{"formula": "hexagonal GdInO3 (gadolinium indate)", "sg": "P63/mmc, hexagonal", "xc": "DFT (r2SCAN)", "theoretical band gap Eg [eV]": 2.43}
{"formula": "Y2Ni2In", "sg": "Cmmm", "xc": "DFT (r2SCAN)", "average vacancy-set energy [eV]": 1.77}